wurtzite gallium nitride, Ge–vacancy defect pair (Ge$_{Ga}$–V$_{N}$), charge +1, spin 1/2, about C3v symmetry, nucleus: Ga with 4 N at 1.94 to 1.97 Å, 3.18 Å from the atom with the most spin, mean of 6 alike by HSE06 (remark: the isotropic part lacks core polarization) => Fermi contact term for ⁶⁹Ga -9.06 MHz, ⁶⁹Ga anisotropic hyperfine parameter b (A∥ = a + 2b) -0.38 MHz